RbCaAs (P4/nmm) by r²SCAN+rVV10 → averaged Rb self-IFC 21 N/m, averaged Ca self-IFC 85 N/m, averaged As self-IFC 73 N/m